Task: estimate the HSEsol result for In5N2PAs2 (space group R3m).
Answer: mean atomic volume 21.6 Å³/atom

Task: estimate the DFT-r2SCAN result for CdHgZn₂Se₄ (space group P3m1, no. 156).
Answer: mean atomic volume 25.9 Å³/atom

Task: estimate the r2SCAN+SOC result for BaPt2Cu2 (space group I4/mmm).
Answer: mean atomic volume 19.8 Å³/atom

Q: What does DFT-PBEsol give for CsPdI₃ (space group C2/m, no. 12)?
A: The mean atomic volume is 42.3 Å³/atom.

Task: estimate the DFT-PBEsol result for AlB4N4P (space group R3m).
Answer: mean atomic volume 7.9 Å³/atom

Task: estimate the TM result for La₂HfZrO₇ (space group Cm, no. 8).
Answer: mean atomic volume 17.9 Å³/atom

Task: estimate the PBEsol+D3(BJ) result for Cd₂HgZnTe₃S (space group Pmm2, no. 25).
Answer: mean atomic volume 28.7 Å³/atom

Task: estimate the DFT-PBEsol result for LiZrPdIn (space group F4̄3m, no. 216).
Answer: mean atomic volume 16.8 Å³/atom